## RaPrCuS3 (Cmcm)
r²SCAN+rVV10 results
shear modulus: 27 GPa
Young's modulus of elasticity: 69 GPa

## GeWO4 (No. 198)
r²SCANh results
calculated smallest direct band-gap energy E_g,dir: 4.75 eV
bandgap calculated with spin–orbit coupling (SOC): 4.60 eV
calculated density: 5.50 g/cm³